| Compound | Symmetry | Method | Remark | Result |
|---|---|---|---|---|
| ZrNbC2 | P4/mmm | PBEsol | - | density 7.325 g/cm³; mean distance to the nearest neighbour 2.270 Å; mean distance from Zr to its 6 nearest neighbours 2.276 Å; mean distance from Nb to its 6 nearest neighbours 2.276 Å |
| In | Cmce | PBE+D3 | without LO-TO splitting | highest zone-center phonon frequency 151 cm-1 |
| NiCu2Al3 | P4/mmm | r2SCAN | doubtful: it includes the strain energy of another functional's geometry | formation energy -0.38 eV/atom |
| TiNbN2 | P-6m2 | MACE-MPA-0 (machine-learned potential) | - | volume 10.4 Å³/atom |